DFT-HSE06 run on MgS5Se3Zn7 (P3m1), Te substituting for S (Te(S)) (site 5 of 5), sublattice concentration 1/15 (remark: doubtful: it includes the strain energy of another functional's geometry) finished: substitution energy = 0.92 eV
DFT-r2SCAN run on Cd2STe5Zn4 (P1), Al substituting for Zn (Al(Zn)) (site 2 of 4), sublattice concentration 1/8 (remark: doubtful: it includes the strain energy of another functional's geometry) finished: substitution energy = 1.27 eV